orthorhombic InB2N3 [Fmm2, #42]
functional: rev-vdW-DF2
D_calc: 4.027 g cm⁻³
average nearest-neighbour interatomic distance: 1.534 angstrom
a: 2.724 angstrom
lattice constant b: 6.986 angstrom
c-axis lattice parameter: 15.47 angstrom
In-site bond length averaged over the 3 nearest neighbours: 2.012 angstrom

cubic Ta-Zn compound TaZn2 [Fd-3m, #227]
functional: DFT-PBE
D_calc: 11.55 g cm⁻³
average nearest-neighbour interatomic distance: 2.656 angstrom
a: 7.103 angstrom
Ta-site bond length averaged over the 16 nearest neighbours: 2.977 angstrom

orthorhombic ordered InP0.25As0.75 [Amm2, #38]
functional: DFT-PBEsol
D_calc: 5.399 g cm⁻³
average nearest-neighbour interatomic distance: 2.594 angstrom
a: 4.270 angstrom
lattice constant b: 8.542 angstrom
c-axis lattice parameter: 12.06 angstrom
In-site bond length averaged over the 4 nearest neighbours: 2.614 angstrom

rock-salt SnSe [Fm-3m]
functional: DFT-PBEsol
D_calc: 6.248 g cm⁻³
average nearest-neighbour interatomic distance: 2.973 angstrom
a: 5.945 angstrom
Se-site bond length averaged over the 6 nearest neighbours: 2.973 angstrom
measured: a = 5.99 Å (NaCl type, 298 K); SnSe (Pnma): density = 6.18 g/cm³ (theoretical (fully dense) density)

MoReS4 [P-6m2]
functional: PBE+D3(BJ)
D_calc: 6.680 g cm⁻³
average nearest-neighbour interatomic distance: 2.399 angstrom
a: 3.140 angstrom
c-axis lattice parameter: 11.95 angstrom
Mo-site bond length averaged over the 6 nearest neighbours: 2.399 angstrom

cubic manganese zinc carbide (Mn3ZnC) [Pm-3m, #221], antiferromagnetic order between adjacent (111) planes
functional: DFT-PBEsol
D_calc: 7.470 g cm⁻³
average nearest-neighbour interatomic distance: 2.040 angstrom

orthorhombic Y-Bi compound YBi2 [Cmcm, #63]
functional: DFT (r2SCAN)
D_calc: 9.427 g cm⁻³
average nearest-neighbour interatomic distance: 3.242 angstrom
a: 4.484 angstrom
lattice constant b: 17.32 angstrom
c-axis lattice parameter: 4.597 angstrom
Y-site bond length averaged over the 12 nearest neighbours: 3.558 angstrom

rock-salt RbH [Fm-3m], +0.75% biaxial strain in the (001) plane
functional: DFT-PBEsol
D_calc: 2.746 g cm⁻³
average nearest-neighbour interatomic distance: 2.949 angstrom
d_min(H–first shell): 2.949 angstrom
largest H–ligand distance in the first coordination shell: 2.978 angstrom
out-of-plane strain normal to (001): -0.233 %
measured: unstrained RbH (cubic, Fm-3m): density = 2.6 g/cm³ (298 K)